Cl-terminated Si(100)-(2×1) (one Cl per dimer atom), surface Si atom (bonded to Cl and 2 Si, and to O of the adsorbate; 1.9 Å below the adsorbate-free surface's top heavy atom; one of 2 alike) beside reacted SOCl2 (split into Cl2S (with no bond to the surface) and O (on Si)), coverage 0.85 per nm² by r²SCAN+rVV10 (remark: other products may be lower) → r(Si-Cl) 2.04 angstrom, r(Si-Si) 2.35 angstrom, r(Si_surf–O_ads) 1.64 angstrom